Simulation summary

Mo2SSe2Te [P3m1] | HSE06@PBE | computed largest Eg near the Fermi energy: 0.950 eV | computed energy gap between occupied and unoccupied states: 0.950 eV